Computed values

crystal, symmetry, theory, formation energy from the elements [eV per atom]
Cd2LaNi, "Cmcm, orthorhombic", BEEF-vdW, -0.36
MgCdHg2Te4, "P3m1, trigonal", PET-OMat-S (machine-learned potential), -0.41